Calculated properties

Crystal & Case & Method & Remark & Result \\
\hline
regular Si-O bond near the interface of SiO2 on GaN(1-100) & 1.3 Å into the amorphous SiO2 from interface 1, total charge 0, reaction: Si-O + H2 → Si-H + H-O & RPBE & one path at one site in one model; not checked against measurements & forward barrier 2.68 eV; reverse barrier 1.27 eV; reaction energy (final less initial state) 1.41 eV \\
regular O site near the interface between amorphous InGaZnO₄ and amorphous Al₂O₃ on top of it & 5.1 Å into the amorphous Al2O3 from interface 2, total charge +1, reaction: O-H → H on another O, sought towards the channel's middle & hybrid DFT (HSE06) & one path at one site in one model; not checked against measurements & forward barrier 0.21 eV; reverse barrier 1.12 eV; reaction energy (final less initial state) -0.91 eV \\
unsaturated Si bond with three Si back-bonds near the SiO₂/Si₀.₇₅Ge₀.₂₅(001) interface, Si₀.₇₅Ge₀.₂₅ being strained to Si & 0.8 Å into the Si0.75Ge0.25 from interface 2, total charge 0, reaction: Si-H + H2O → Si-OH + H2 & hybrid DFT (HSE06) & one path at one site in one model; not checked against measurements & forward barrier 1.26 eV; reverse barrier 1.41 eV; reaction energy (final less initial state) -0.15 eV \\
oxygen vacancy near the HfSiO₄/Si(001) interface & 0.4 Å into the amorphous HfSiO4 from interface 1, the upper (001) face of Si against HfSiO4, total charge +1, reaction: H in the O vacancy → the vacancy + H on a nearby anion & HISS & one path at one site in one model; not checked against measurements & forward barrier 2.08 eV \\
a regular Al-O bond near the interface of orthorhombic Hf0.5Zr0.5O2(100) on amorphous Al2O3 & 1.1 Å into the amorphous Al2O3 from interface 1, total charge 0, reaction: Al-O + H2 → Al-H + H-O & r2SCAN+rVV10 & one path at one site in one model; an end point may not be fully relaxed; not checked against measurements & forward barrier 0.72 eV; reverse barrier 0.39 eV; reaction energy (final less initial state) 0.33 eV \\
a regular Al-O bond near the interface of amorphous Al2O3 on β-Ga2O3(-201) & 1.7 Å into the amorphous Al2O3 from interface 1, total charge 0, reaction: among the atoms of Al-O + H2, a step that breaks Al-O and forms Al-H & r2SCAN+rVV10 & one path at one site in one model; a more direct path may be much lower; an end point may not be fully relaxed; the path dips below its start; not checked against measurements & forward barrier 0.22 eV \\
near-interface Si dangling bond with three Si back-bonds at HfO₂/Si(001) & 0.6 Å into the Si from interface 1, the upper (001) face of Si against HfO2, total charge +1, reaction: Si-H + H in a bond of the channel → bare Si + H2 & DFT (r2SCAN) & one path at one site in one model; the same calculation in HSE06 missed its lab check & forward barrier 2.38 eV; reverse barrier 1.75 eV; reaction energy (final less initial state) 0.62 eV \\
a-La₂O₃/a-SiO₂ interface with a nearby oxygen vacancy & 0.5 Å into the amorphous La2O3 from interface 1, total charge +1, reaction: H in the O vacancy → the vacancy + H on a nearby anion & DFT (r2SCAN) & one path at one site in one model; not checked against measurements & forward barrier 1.25 eV; reverse barrier 0.66 eV; reaction energy (final less initial state) 0.59 eV \\
regular O site near the interface between amorphous InGaZn₄O₇ and amorphous Al₂O₃ on top of it & 5.1 Å into the amorphous Al2O3 from interface 2, total charge +1, reaction: O-H → H on another O, sought towards the channel's middle & hybrid DFT (HSE06) & one path at one site in one model; not checked against measurements & forward barrier 1.61 eV \\
near-interface Ge dangling bond with three Ge back-bonds at Al₂O₃/Ge(001) & 0.7 Å into the Ge from interface 1, the upper (001) face of Ge against Al2O3, total charge +1, reaction: Ge-H + H on an anion → bare Ge + H2 & HISS & one path at one site in one model; an end point may not be fully relaxed; the reactants have a lower arrangement; not checked against measurements & forward barrier 2.53 eV \\
near-interface C dangling bond with three Si neighbours in SiO₂ on the polar 4H-SiC surfaces & 0.8 Å into the 4H-SiC from interface 2, the C face, (000-1), of 4H-SiC against SiO2, total charge +1, reaction: among the atoms of C-H + H in a bond of the channel, a step that breaks C-H and Si-H and forms C-H and C-Si & HISS & one path at one site in one model; a more direct path may be much lower; the reactants have a lower arrangement; the same calculation in HSE06 missed its lab check & forward barrier 0.85 eV \\
SiO₂/Si(001) interface & Si dangling bond (backed by three Si, a model of the Pb1 centre) near the interface, 0.6 Å into the Si from interface 2, total charge 0, reaction: Si-H + HCl → Si-Cl + H2 & hybrid DFT (HSE06) & one path at one site in one model; not checked against measurements & forward barrier 1.08 eV; reverse barrier 1.69 eV; reaction energy (final less initial state) -0.61 eV \\